BaMoO₆RbSc [F-43m] was studied in DFT (r2SCAN), where its modulus of elasticity in shear equals 94 GPa and its elastic modulus (E) equals 235 GPa.